Calculated properties

Within RPBE, Ru substituting for Ni at the Σ5 (310)[001] symmetric tilt grain boundary in fluorite NiSi2 (one solute atom per 0.92 nm²) (remark: not checked against measurements) is found to have a segregation energy from a substitutional site in bulk NiSi2 (negative if bound) (most stable site) of 0.05 eV.